Crystal & Space group & Case & Method & Remark & Result \\
\hline
monoclinic ordered Si$_{0.5}$Ge$_{0.25}$Sn$_{0.25}$ & Cm, #8 & (010) face, 5.1 Å film & revPBE & - & work function φ 4.04 eV \\
InSb$_3$Se$_3$TeS$_2$ & - & isolated sheet & rev-vdW-DF2 & doubtful: it includes the strain energy of another functional's geometry & mixing energy relative to isostructural InSb$_3$Se$_3$Te$_3$ and InSb$_3$Se$_3$S$_3$ sheets 28.75 meV/atom \\